First-principles data

compound  symmetry  system  theory  calculated bandgap [eV]
Cu1 Nb1 Rh2 Ti1  Ama2  with the lattice vectors of TiNbCo2Cu  HISS  0.0